Simulation summary

| crystal | symmetry | case | theory | lowest zone-center optical phonon frequency (negative if imaginary) [cm⁻¹] |
|---|---|---|---|---|
| Al2GaP3 | P3m1, No. 156 | uniaxially strained by -1.6% along [0001] | PBEsol | 81.94 |